DFT results

compound & system & theory & remark & Be dopant segregation energy referenced to the mid-film position, negative for favorable segregation [eV per Be] \\
\hline
a free-standing (101) film of 6 cation layers cut from tetragonal (P42/nmc) Hf0.5Zr0.5O2 & indexed on a 3.6 × 3.6 × 5.2 Å cell, Hf and Zr in alternate planes, bare, doped with 1 Be for Hf and 1 O vacancy per 45 Å² cell, dopants in the second cation layer & r²SCAN on r²SCAN+rVV10 geometries & the same calculation in r2SCAN+rVV10 missed its lab check; the doped film is only metastable; the doped film is only metastable with the dopants in the middle; includes a rearrangement of a face with the dopants in the middle & -0.922 \\